Simulation summary

Within r2SCAN meta-GGA, N on Si's site next to interstitial C in diamond cubic Si (space group Fd-3m) (charge -1, C1 symmetry, local vibrational mode: the 3rd highest of 5) is found to have a harmonic wavenumber of 667 cm-1, a harmonic vibrational frequency (64-site supercell, single k-point) of 665 cm-1, a harmonic vibrational frequency with the defect's ¹⁴N replaced by ¹⁵N of 665 cm-1 and a harmonic vibrational wavenumber after ¹²C → ¹³C isotopic substitution of the defect's C of 648 cm-1.
SiGe (F-43m) with Ga on 3.7% of the Si sites (8.7×10²⁰ cm⁻³) (ordered alloy, periodic array of neutral dopants, at the undoped r2SCAN lattice) was studied in r2SCAN meta-GGA (remark: the same calculation in HSE06 missed its lab check), where its Δm*_opt/m*_opt due to SOC (undoped host, rigid bands, same p) equals 8 %.
The adsorbed product of the step O-H* + TaCl5 → O-TaCl4* + HCl on hydroxylated (001) face of monoclinic-phase HfO2 bearing 7.6 bridging OH groups per square nanometer (adsorbate coverage of 0.95 per nm²) was studied in r2SCAN on r2SCAN+rVV10 geometries (remark: the product may have lower forms), where its vacuum-level shift upon adsorption (vs. the adsorbate-free surface) equals 1.01 eV.
Within r2SCAN meta-GGA, a Zn atom (bonded to 4 O; 3.29 Å from the defect) at an O vacancy holding one H (charge -1; as H on metal; the missing O was bonded to 1 In, 1 Ga and 1 Zn; nearest metals Ga at 1.4 Å, In at 1.8 Å, Zn at 2.2 Å, In at 3.2 Å and Zn at 3.3 Å) in amorphous In-Ga-Zn oxide (In:Ga:Zn = 4:2:3) (remark: such values missed their lab check; a learned potential made the glass; it may ionize in a larger cell; metals trap two of the electrons, and in HSE06 such forms are almost never as stable as charge +1) is found to have a ⁶⁷Zn quadrupolar coupling constant C_Q of -21.9 MHz and a quadrupolar asymmetry parameter η_Q of 0.72.
Within a collision-limit estimate on CCSD(T)//PBE0-D3(BJ), the gas-phase reaction ReCp(CO)2(CNMe) → ReCp(CO)(CNMe) + CO (CNMe: methyl isocyanide) (remark: not checked against measurements; a ground state's spin is unsure) is found to have a log10 of an upper bound on the high-pressure rate constant in s⁻¹ at 200 °C of -13.2, a log10 of an upper bound on the high-pressure rate constant in s⁻¹ at 300 °C of -7.8 and a log10 of an upper bound on the high-pressure rate constant in s⁻¹ at 400 °C of -4.0.
Within rev-vdW-DF2, Hf(BH4)4 as a crystalline solid (molecular crystal, P-43m, Z = 1 per primitive cell, hypothetical packing taken from the Zr analogue) (remark: the crystal has an imaginary mode) is found to have an average Hf–B bond length of 2.285 Å, a shortest intermolecular H···H distance of 2.48 Å, a shortest intermolecular B···H distance of 3.28 Å and a shortest intermolecular B···B distance of 4.10 Å.
Within r2SCAN meta-GGA, a Zn atom (bonded to 4 O; 2.97 Å from the defect) at interstitial H (charge -1; as a hydroxyl; nearest metals Zn at 2.4 Å, Zn at 2.5 Å, Zn at 2.6 Å, Ga at 2.6 Å and Zn at 3.0 Å) in amorphous In-Ga-Zn oxide (In:Ga:Zn = 1:3:6) (remark: not checked against measurements; a learned potential made the glass; metals trap two of the electrons, and in HSE06 such forms are almost never as stable as charge +1; includes a lasting rearrangement of the glass; without the cell's charged background, about 0.2 eV higher per unit of positive charge; with the core hole its sign may differ) is found to have an initial-state chemical shift of the Zn 1s binding energy from its mean in the defect-free film of 0.28 eV and a Zn 1s BE shift (initial state only, same atom, defective minus pristine) of 0.30 eV.
Within r2SCAN meta-GGA, Al2O3 (aluminum oxide) (space group R-3c, No. 167) (corundum phase, [10-10] compression, transverse and shear stresses relaxed) is found to have a volumetric strain (expansion positive) under 0.8% compressive strain of -0.4 %, a volumetric strain (expansion positive) under 2% compressive strain of -1.1 %, a volumetric strain (expansion positive) under 4% compressive strain of -2.1 %, a volumetric strain (expansion positive) under 6% compressive strain of -3.3 %, a volumetric strain (expansion positive) under 8% compressive strain of -4.3 % and a volumetric strain (expansion positive) under 10% compressive strain of -5.5 %.
Within r2SCAN+rVV10 with PBEsol's Born charges and ε∞, rutile TiO2 with 3 Ti replaced by Zr in a supercell of 8 formula units (one stress-free SQS cell, Cm symmetry, axes of ideal rutile with a ≤ b, monodomain, T = 0 K, fixed strain) (remark: this method missed its lab check; the cell is polar, so this may be a frozen ferroelectric's response; undoped rutile TiO2 comes out much too soft) is found to have a mean static dielectric constant ε_0 of 80.7, an a-axis static dielectric constant of 79.9, a static dielectric constant along b of 71.7 and an ε_c(0) of 90.6.
the gas-phase ion-pair formation e⁻ + Et2O → OEt⁻ + C2H5⁺ + e⁻ (parent molecule: diethyl ether) was studied in PBE0-D3(BJ)//ωB97X-D3(BJ) (remark: not checked against measurements), where its thermodynamic threshold (T = 0 K) equals 10.07 eV.
Within DD-PBE0 on HSE06 geometries, interstitial H next to interstitial N in wurtzite AlN (space group P63mc) (charge +1, spin 1/2, about C1 symmetry, nucleus: Al with 4 N at 1.83 to 1.90 Å, 2.66 Å from the atom with the most spin) (remark: the isotropic part lacks core polarization) is found to have a ²⁷Al isotropic hyperfine coupling constant of 40.2 MHz and a ²⁷Al dipolar hyperfine coupling b (A_∥ = a_iso + 2b) of 5.77 MHz.
Within PBEsol ΔSCF on HSE06 geometries, a Si atom (bonded to 3 N at 1.68 to 1.73 Å and 1 Si at 2.30 Å; 2.0 Å from the defect's centre; 5.1 Å into the amorphous Si3N4 from the interface at the N face (000-1) of GaN) at an N vacancy (charge 0; spin moment 1 μB; 5.1 Å into the amorphous Si3N4 from the interface at the Ga face (0001) of GaN) in a stack of Si3N4/GaN structure with polar interfaces (remark: atoms' shifts narrowly missed their lab check; one small model of the interface; the mean of any spin-split line; includes a wider rearrangement of the stack; atoms move off their sites; the frozen core made Si's shifts 12% too large in test molecules) is found to have a Si 2p core-level shift with respect to the mean binding energy in the interior of a-Si3N4 without the defect of -0.78 eV.
the electron-impact fragmentation of ZrH3(SH) gas into the cation ZrH2(SH)⁺ and the atomic anion H⁻ was studied in ωB97M-V//ωB97X-D3(BJ) (remark: not checked against measurements), where its thermodynamic threshold (T = 0 K) equals 9.47 eV.
Within rev-vdW-DF2, the band of the antisymmetric C-H stretch of CH3 bonded to N (6 modes per cell) at the reacting site after the step Ge-H* + Hf(NEtMe)4 → Ge-Hf(NEtMe)3* + HNEtMe on H-terminated Ge(100)-(2×1) (one H per dimer atom) (simulation cell of 1.3 nm²) (remark: not checked against measurements; the product may have lower forms) is found to have an IR intensity per cell with the field normal to the surface of 26 km/mol.
A vacancy of La in hexagonal La2O3 (space group P-3m1) (net spin 1 μB at charge 0 and 0 μB at charge -1, in a metastable form at charge -1) was studied in r2SCAN meta-GGA (remark: the same atoms are lower as another defect; such values missed their lab check), where its effective phonon energy at charge 0, 0/-1 configuration coordinate equals 22 meV, its Franck–Condon shift d_FC in charge state -1, from the geometry of charge state 0 equals 1.25 eV, its S_HR in charge state -1, from the geometry of charge state 0 equals 37, its effective phonon energy at charge -1, 0/-1 configuration coordinate equals 30 meV and its FWHM at 0 K of the luminescence from electron capture by a centre of charge 0 equals 0.52 eV.
Within r2SCAN+rVV10, the reaction SiMe3* → SiMe2* + Me* (further dissociation; following SiMe3(NMe2) → SiMe3* + NMe2*; the grafted Si is bonded to three Ru of the surface) on bare Ru(0001) surface (surface supercell of 1.01 nm²) (remark: not checked against measurements) is found to have an activation energy of 0.16 eV and a reverse activation energy of 0.39 eV.
Within r2SCAN with HSE06 band edges, the point defect Au_Si in Ge1 Si3 (space group P-4m2, No. 115) (ordered alloy, 2g site coordinated by 2 Si and 2 Ge, mean distance 2.38 Å) (remark: such peaks were too low in GaN; this method missed its lab check on levels) is found to have a luminescence band maximum for radiative capture of an electron by the defect with charge +1 of 0.57 eV.
inward diffusion of C at the Al-terminated θ-CuAl2(001) surface (1.4 C atoms/nm², from its most stable site up to 2.15 Å deep to that 2.15 to 4.3 Å deep) was studied in BEEF-vdW on rescaled rev-vdW-DF2 geometries (remark: not checked against measurements), where its ZPE-uncorrected overall barrier equals 0.45 eV.
Within r2SCAN meta-GGA, an O atom (bonded to 2 In and 1 Ga; 3.05 Å from the defect) at interstitial H (charge -1; as a hydroxyl; nearest metals In at 2.7 Å, In at 2.8 Å, Ga at 3.2 Å, In at 3.5 Å and Zn at 3.5 Å) in amorphous InGaZnO4 (cooled at 270 K/ps) (remark: not checked against measurements; a learned potential made the glass; it may ionize in a larger cell; metals trap two of the electrons, and in HSE06 such forms are almost never as stable as charge +1; without the cell's charged background, about 0.2 eV higher per unit of positive charge; with the core hole its sign may differ) is found to have an initial-state chemical shift of the O 1s binding energy from its mean in the defect-free film of -0.02 eV and an O 1s BE shift (initial state only, same atom, defective minus pristine) of 0.03 eV.
Within transition-state theory on optB88-vdW//r2SCAN+rVV10, the reaction Hf(NMe2)4 → C8H23HfN4* + H* (by C-H scission; Hf(NMe2)4 = tetrakis(dimethylamido)hafnium) at a full inhibitor layer of isopropanol (bound by iPrOH → C3H7O* + ½ H2; 4.0 per nm²) on bare W(110) surface (A = 1.48 nm², P = 10 Pa) (remark: not checked against measurements; with estimated vibrations) is found to have a k_B T² d ln k/dT for the reaction from the adsorbed state at 250 °C of 1.45 eV, a log10 of the rate constant from the adsorbed state in s⁻¹ at 250 °C of -5.5 and a log10 of the reactive sticking probability at 250 °C of -17.1.
the isolated neutral He–Ge diatomic system (lowest-lying state found, measured from the free-atom dissociation limit) was studied in scalar-relativistic PBE0 (remark: not checked against measurements), where its interaction energy ΔE_int at 0.3 Å equals 537.4 eV, its interaction energy ΔE_int at 0.35 Å equals 369.5 eV, its interaction energy ΔE_int at 0.4 Å equals 265.8 eV, its interaction energy ΔE_int at 0.45 Å equals 197.9 eV, its interaction energy ΔE_int at 0.5 Å equals 150.7 eV and its interaction energy ΔE_int at 0.6 Å equals 90.08 eV.
Within CCSD(T)//PBE0-D3(BJ), the gas-phase reaction S(OEt)2 → SH(OEt) + MeCHO (remark: not checked against measurements) is found to have a one-step enthalpic barrier at 298 K of 216.5 kJ/mol.
Within PBE0-D3(BJ)/SMD//B3LYP-D4, the aqueous cleavage of the Si-Si bond of SiH3-SiH3 (a cluster model of silicon) by F⁻ with NH4⁺ (explicit solvation by 3 extra waters, 1 molar etchant in preassociated form, associative channel) (remark: this method missed its lab check) is found to have a Gibbs free energy of the reactant complex relative to the separated reactants at 25 °C of 27.9 kJ/mol, a Gibbs free energy of the first transition state (Si-F bond formation) relative to the separated reactants at 25 °C of 66.4 kJ/mol, a relative Gibbs energy of intermediate 1 (adduct, 25 °C, separated reactants = 0) of 59.0 kJ/mol, a G(INT2) − G(separated reactants) at 25 °C (bond broken, new group on the center) of 97.2 kJ/mol, a Gibbs free energy of intermediate 3 (bond cleaved, new group on the central atom) relative to the separated reactants at 25 °C of 97.6 kJ/mol and a G(TS4) − G(separated reactants) for H transfer at 25 °C of 94.8 kJ/mol.
S substituting for Se in free-standing monolayer 1T-HfSe2 was studied in HSE06 hybrid DFT (remark: such sites, shapes and spins missed their lab check), where its overall spin moment when the charge is 0 equals 0.0 Bohr magnetons, its d_min(S–Hf) in charge state 0 equals 2.55 Å and its net Bader charge of S in the 0 charge state equals -1.17 e.